amorphous oxide of In and Zn in the atomic ratio 1:2, Zn atom (bonded to 4 O; 3.90 Å from the defect) at an O vacancy with two H 4.3 Å away (charge 0; as two H on metals; the missing O was bonded to 4 In; the metals nearest to the vacant site are In at 2.2 Å, In at 2.7 Å, In at 2.7 Å, In at 2.9 Å and Zn at 3.0 Å) by DFT (r2SCAN) (remark: not checked against measurements; a learned potential made the glass; includes a lasting rearrangement of the glass; with the core hole its sign may differ) -> initial-state Zn 1s core-level binding energy shift relative to the Zn average in the defect-free film 0.11 eV, initial-state chemical shift of the Zn 1s XPS binding energy from the same atom's defect-free value 0.00 eV
amorphous oxide of Ga and Zn in the atomic ratio 1:1, Zn atom (bonded to 3 O and 1 H; to 3 O without the defect; 1.70 Å from the defect) at an O vacancy holding one H (charge -1; as H on metal; the missing O was bonded to 1 Ga and 3 Zn; nearest metals Zn at 1.7 Å, Zn at 1.9 Å, Ga at 2.2 Å, Zn at 2.6 Å and Ga at 3.2 Å) by DFT (r2SCAN) (remark: not checked against measurements; a learned potential made the glass; metals trap two of the electrons; without the cell's charged background, about 0.2 eV higher per unit of positive charge; with the core hole its sign may differ) -> initial-state Zn 1s core-level binding energy shift relative to the Zn average in the defect-free film 0.15 eV, initial-state chemical shift of the Zn 1s XPS binding energy from the same atom's defect-free value -0.48 eV
amorphous Ga-Zn oxide (Ga:Zn = 1:2), Zn atom (bonded to 5 O; 3.92 Å from the defect) at an O vacancy holding one H (charge +1; as H on metal; the missing O was bonded to 1 Ga and 2 Zn; nearest metals Ga at 1.7 Å, Zn at 2.0 Å, Zn at 2.1 Å, Ga at 3.0 Å and Zn at 3.4 Å) by DFT (r2SCAN) (remark: not checked against measurements; a learned potential made the glass; without the cell's charged background, about 0.2 eV higher per unit of positive charge; with the core hole its sign may differ) -> initial-state Zn 1s core-level binding energy shift relative to the Zn average in the defect-free film 0.15 eV, initial-state chemical shift of the Zn 1s XPS binding energy from the same atom's defect-free value 0.10 eV
amorphous indium gallium zinc oxide with an atomic ratio of In:Ga:Zn = 1:4:1, Zn atom (bonded to 4 O; 2.67 Å from the defect) at interstitial H (charge -1; as a hydroxyl; nearest metals Zn at 2.4 Å, Ga at 2.5 Å, In at 2.6 Å, Zn at 2.7 Å and Zn at 2.7 Å) by DFT (r2SCAN) (remark: not checked against measurements; a learned potential made the glass; it may ionize in a larger cell; metals trap two of the electrons, and in HSE06 such forms are almost never as stable as charge +1; without the cell's charged background, about 0.2 eV higher per unit of positive charge; with the core hole its sign may differ) -> initial-state Zn 1s core-level binding energy shift relative to the Zn average in the defect-free film 0.07 eV, initial-state chemical shift of the Zn 1s XPS binding energy from the same atom's defect-free value -0.21 eV
amorphous In-Ga-Zn oxide (In:Ga:Zn = 2:3:1), Zn atom (bonded to 4 O; 2.16 Å from the defect) at an O vacancy (charge +2; the missing O was bonded to 2 Ga and 1 Zn; nearest metals Zn at 2.2 Å, In at 2.5 Å, Ga at 2.7 Å, Ga at 3.0 Å and Zn at 3.2 Å) by DFT (r2SCAN) (remark: not checked against measurements; a learned potential made the glass; without the cell's charged background, about 0.2 eV higher per unit of positive charge; with the core hole its sign may differ) -> initial-state Zn 1s core-level binding energy shift relative to the Zn average in the defect-free film 0.34 eV, initial-state chemical shift of the Zn 1s XPS binding energy from the same atom's defect-free value 0.33 eV
amorphous In-Zn oxide (In:Zn = 2:1), Zn atom (bonded to 4 O; 3.67 Å from the defect) at interstitial H (charge +1; as a hydroxyl; nearest metals Zn at 2.3 Å, In at 2.6 Å, In at 2.7 Å, In at 2.7 Å and In at 2.8 Å) by DFT (r2SCAN) (remark: not checked against measurements; a learned potential made the glass; the structure isn't a minimum in HSE06; without the cell's charged background, about 0.2 eV higher per unit of positive charge; with the core hole its sign may differ) -> initial-state Zn 1s core-level binding energy shift relative to the Zn average in the defect-free film 0.21 eV, initial-state chemical shift of the Zn 1s XPS binding energy from the same atom's defect-free value 0.19 eV
amorphous oxide of In and Zn in the atomic ratio 5:1, Zn atom (bonded to 5 O; 3.77 Å from the defect) at an O vacancy (charge 0; the missing O was bonded to 3 In; nearest metals In at 1.8 Å, In at 1.9 Å, In at 2.2 Å, Zn at 3.4 Å and Zn at 3.5 Å) by DFT (r2SCAN) (remark: not checked against measurements; a learned potential made the glass; it may ionize in a larger cell; includes a lasting rearrangement of the glass; with the core hole its sign may differ) -> initial-state Zn 1s core-level binding energy shift relative to the Zn average in the defect-free film -0.17 eV, initial-state chemical shift of the Zn 1s XPS binding energy from the same atom's defect-free value 0.02 eV
amorphous indium gallium zinc oxide with an atomic ratio of In:Ga:Zn = 5:1:6, Zn atom (bonded to 4 O; 2.62 Å from the defect) at interstitial H (charge -1; as a hydroxyl; nearest metals Ga at 2.4 Å, In at 2.5 Å, Ga at 2.5 Å, Zn at 2.6 Å and Zn at 2.6 Å) by DFT (r2SCAN) (remark: not checked against measurements; a learned potential made the glass; it may ionize in a larger cell; metals trap two of the electrons, and in HSE06 such forms are almost never as stable as charge +1; includes a lasting rearrangement of the glass; without the cell's charged background, about 0.2 eV higher per unit of positive charge; with the core hole its sign may differ) -> initial-state Zn 1s core-level binding energy shift relative to the Zn average in the defect-free film 0.04 eV, initial-state chemical shift of the Zn 1s XPS binding energy from the same atom's defect-free value 0.10 eV
amorphous In-Ga-Zn oxide (In:Ga:Zn = 1:3:6), Zn atom (bonded to 4 O; 2.84 Å from the defect) at interstitial H (charge +1; as a hydroxyl; nearest metals Zn at 2.3 Å, Zn at 2.4 Å, Zn at 2.5 Å, Ga at 2.8 Å and Zn at 2.8 Å) by DFT (r2SCAN) (remark: not checked against measurements; a learned potential made the glass; without the cell's charged background, about 0.2 eV higher per unit of positive charge; with the core hole its sign may differ) -> initial-state Zn 1s core-level binding energy shift relative to the Zn average in the defect-free film -0.06 eV, initial-state chemical shift of the Zn 1s XPS binding energy from the same atom's defect-free value 0.24 eV
amorphous oxide of Ga and Zn in the atomic ratio 2:1, Zn atom (neighbours O at 1.92, 1.95, 1.95 and 1.96 Å; nearest metal Zn at 2.78 Å), non-defective cell, melt-quench realization 7 by DFT (r2SCAN) (remark: not checked against measurements; a learned potential made the glass) -> initial-state Zn 1s core-level binding energy shift relative to the Zn average in the defect-free film 0.10 eV
amorphous In-Ga-Zn oxide (In:Ga:Zn = 1:2:1), Zn atom (bonded to 4 O; 3.68 Å from the defect) at an O vacancy (charge 0; the missing O was bonded to 2 Ga and 1 Zn; nearest metals Zn at 1.6 Å, Ga at 1.7 Å, Ga at 2.3 Å, Ga at 2.8 Å and Zn at 3.7 Å) by DFT (r2SCAN) (remark: not checked against measurements; a learned potential made the glass; with the core hole its sign may differ) -> initial-state Zn 1s core-level binding energy shift relative to the Zn average in the defect-free film -0.31 eV, initial-state chemical shift of the Zn 1s XPS binding energy from the same atom's defect-free value -0.13 eV
amorphous indium gallium zinc oxide with an atomic ratio of In:Ga:Zn = 1:1:4, Zn atom (bonded to 4 O; 3.12 Å from the defect) at interstitial H (charge +1; as a hydroxyl; nearest metals Zn at 2.3 Å, Ga at 2.6 Å, Ga at 2.7 Å, In at 2.9 Å and Zn at 2.9 Å) by DFT (r2SCAN) (remark: not checked against measurements; a learned potential made the glass; without the cell's charged background, about 0.2 eV higher per unit of positive charge; with the core hole its sign may differ) -> initial-state Zn 1s core-level binding energy shift relative to the Zn average in the defect-free film 0.13 eV, initial-state chemical shift of the Zn 1s XPS binding energy from the same atom's defect-free value 0.25 eV
amorphous oxide of In and Zn in the atomic ratio 1:1, Zn atom (bonded to 4 O; 3.77 Å from the defect) at an O vacancy (charge 0; the missing O was bonded to 3 In; nearest metals In at 2.0 Å, In at 2.3 Å, In at 2.6 Å, Zn at 3.2 Å and Zn at 3.3 Å) by DFT (r2SCAN) (remark: not checked against measurements; a learned potential made the glass; it may ionize in a larger cell; with the core hole its sign may differ) -> initial-state Zn 1s core-level binding energy shift relative to the Zn average in the defect-free film 0.17 eV, initial-state chemical shift of the Zn 1s XPS binding energy from the same atom's defect-free value 0.00 eV
amorphous InGaZnO4 of low density (4.75 g/cm³), Zn atom (bonded to 4 O; 3.06 Å from the defect) at an O vacancy holding one H (charge +1; as H on metal; the missing O was bonded to 2 In and 1 Ga; nearest metals Ga at 1.7 Å, In at 2.2 Å, In at 2.3 Å, Ga at 3.0 Å and Zn at 3.1 Å) by DFT (r2SCAN) (remark: not checked against measurements; a learned potential made the glass; without the cell's charged background, about 0.2 eV higher per unit of positive charge; with the core hole its sign may differ) -> initial-state Zn 1s core-level binding energy shift relative to the Zn average in the defect-free film -0.41 eV, initial-state chemical shift of the Zn 1s XPS binding energy from the same atom's defect-free value 0.23 eV
amorphous In-Zn oxide (In:Zn = 1:3), Zn atom (bonded to 4 O and 1 H; to 5 O without the defect; 2.16 Å from the defect) at an O vacancy holding two H (charge +2; as one H on metal and a hydroxyl; the missing O was bonded to 1 In and 3 Zn; nearest metals In at 1.9 Å, Zn at 2.2 Å, Zn at 2.2 Å, Zn at 2.3 Å and In at 3.3 Å) by DFT (r2SCAN) (remark: not checked against measurements; a learned potential made the glass; without the cell's charged background, about 0.2 eV higher per unit of positive charge; with the core hole its sign may differ) -> initial-state Zn 1s core-level binding energy shift relative to the Zn average in the defect-free film 0.05 eV, initial-state chemical shift of the Zn 1s XPS binding energy from the same atom's defect-free value 0.41 eV
amorphous indium gallium zinc oxide with an atomic ratio of In:Ga:Zn = 3:2:1, Zn atom (bonded to 4 O; 2.51 Å from the defect) at an O vacancy with one H 2.8 Å away (charge -1; as H on metal; the missing O was bonded to 4 In; the metals nearest to the vacant site are In at 1.7 Å, In at 2.0 Å, In at 2.2 Å, In at 2.4 Å and Ga at 3.4 Å) by DFT (r2SCAN) (remark: not checked against measurements; a learned potential made the glass; it may ionize in a larger cell; metals trap two of the electrons, and in HSE06 such forms are almost never as stable as charge +1; without the cell's charged background, about 0.2 eV higher per unit of positive charge; with the core hole its sign may differ) -> initial-state Zn 1s core-level binding energy shift relative to the Zn average in the defect-free film 0.15 eV, initial-state chemical shift of the Zn 1s XPS binding energy from the same atom's defect-free value -0.20 eV
amorphous In-Ga-Zn oxide (In:Ga:Zn = 1:1:2), Zn atom (bonded to 4 O; to 3 O without the defect; 3.61 Å from the defect) at an O vacancy with one H 3.7 Å away (charge -1; as H on metal; the missing O was bonded to 2 Ga and 1 Zn; the metals nearest to the vacant site are Zn at 1.4 Å, In at 1.9 Å, Zn at 2.3 Å, Ga at 3.0 Å and Zn at 3.3 Å) by DFT (r2SCAN) (remark: not checked against measurements; a learned potential made the glass; metals trap two of the electrons, and in HSE06 such forms are almost never as stable as charge +1; without the cell's charged background, about 0.2 eV higher per unit of positive charge; with the core hole its sign may differ) -> initial-state Zn 1s core-level binding energy shift relative to the Zn average in the defect-free film -0.04 eV, initial-state chemical shift of the Zn 1s XPS binding energy from the same atom's defect-free value -0.60 eV
amorphous indium gallium zinc oxide with an atomic ratio of In:Ga:Zn = 2:1:2, Zn atom (bonded to 5 O; 2.79 Å from the defect) at an O vacancy (charge +2; the missing O was bonded to 1 In, 1 Ga and 2 Zn; nearest metals Ga at 2.1 Å, Zn at 2.4 Å, In at 2.6 Å, Zn at 2.8 Å and In at 3.1 Å) by DFT (r2SCAN) (remark: not checked against measurements; a learned potential made the glass; includes a lasting rearrangement of the glass; without the cell's charged background, about 0.2 eV higher per unit of positive charge; with the core hole its sign may differ) -> initial-state Zn 1s core-level binding energy shift relative to the Zn average in the defect-free film -0.09 eV, initial-state chemical shift of the Zn 1s XPS binding energy from the same atom's defect-free value 0.17 eV
amorphous oxide of In and Zn in the atomic ratio 1:5, Zn atom (bonded to 4 O and 1 H; to 4 O without the defect; 1.81 Å from the defect) at interstitial H (charge -1; as H on metal; nearest metals Zn at 1.6 Å, Zn at 1.8 Å, Zn at 2.2 Å, Zn at 3.3 Å and Zn at 3.3 Å) by DFT (r2SCAN) (remark: not checked against measurements; a learned potential made the glass; usually not the lowest form at this charge; includes a lasting rearrangement of the glass; without the cell's charged background, about 0.2 eV higher per unit of positive charge; with the core hole its sign may differ) -> initial-state Zn 1s core-level binding energy shift relative to the Zn average in the defect-free film 0.48 eV, initial-state chemical shift of the Zn 1s XPS binding energy from the same atom's defect-free value -0.03 eV
amorphous indium gallium zinc oxide with an atomic ratio of In:Ga:Zn = 2:1:3, Zn atom (bonded to 4 O; to 5 O without the defect; 2.45 Å from the defect) at an O vacancy holding one H (charge +1; as H on metal; the missing O was bonded to 3 In and 1 Zn; nearest metals In at 2.0 Å, In at 2.1 Å, Zn at 2.5 Å, In at 2.6 Å and Zn at 3.2 Å) by DFT (r2SCAN) (remark: not checked against measurements; a learned potential made the glass; without the cell's charged background, about 0.2 eV higher per unit of positive charge; with the core hole its sign may differ) -> initial-state Zn 1s core-level binding energy shift relative to the Zn average in the defect-free film 0.19 eV, initial-state chemical shift of the Zn 1s XPS binding energy from the same atom's defect-free value 0.27 eV
amorphous indium gallium zinc oxide with an atomic ratio of In:Ga:Zn = 1:3:2, Zn atom (bonded to 4 O; to 5 O without the defect; 2.30 Å from the defect) at an O vacancy (charge +2; the missing O was bonded to 1 In, 1 Ga and 2 Zn; nearest metals Ga at 1.9 Å, Zn at 2.3 Å, Zn at 2.3 Å, In at 2.8 Å and Zn at 3.4 Å) by DFT (r2SCAN) (remark: not checked against measurements; a learned potential made the glass; without the cell's charged background, about 0.2 eV higher per unit of positive charge; with the core hole its sign may differ) -> initial-state Zn 1s core-level binding energy shift relative to the Zn average in the defect-free film 0.55 eV, initial-state chemical shift of the Zn 1s XPS binding energy from the same atom's defect-free value 0.64 eV
amorphous Ga-Zn oxide (Ga:Zn = 1:5), Zn atom (bonded to 4 O; 3.88 Å from the defect) at an O vacancy (charge 0; the missing O was bonded to 1 Ga and 3 Zn; nearest metals Ga at 1.4 Å, Zn at 1.7 Å, Zn at 2.0 Å, Zn at 2.3 Å and Zn at 3.4 Å) by DFT (r2SCAN) (remark: not checked against measurements; a learned potential made the glass; with the core hole its sign may differ) -> initial-state Zn 1s core-level binding energy shift relative to the Zn average in the defect-free film 0.05 eV, initial-state chemical shift of the Zn 1s XPS binding energy from the same atom's defect-free value 0.35 eV